First-principles data

| Formula | Space group | Case | Functional | Work function φ [eV] |
|---|---|---|---|---|
| CoGeNiSi(0 1 0) | Pmc21 | 5.8 Å film | DFT-r2SCAN | 4.30 |